{"compound": "O vacancy decorated with 2 F atoms near the amorphous ZrO2/amorphous Al2O3 interface", "system": "0.1 Å deep in a-Al2O3, measured from interface 1", "method": "DFT-HSE06", "remark": "one site in one model; a metastable level; the glass itself may hold the carrier; includes a wider rearrangement of the stack; its depth differs with its charge; this method missed its lab check", "+1/0 trap level above the valence band edge of amorphous ZrO2 [eV]": 0.80}